- [Ti(C2O4)3]2- (solvent: water), distorted octahedral, singlet, ligand bound by 6 carboxyl O; ligand, in any protonation state: oxalate: B3LYP-D4/C-PCM with no outer waters zero-point energy 209.0 kJ/mol, coordination number of Ti 6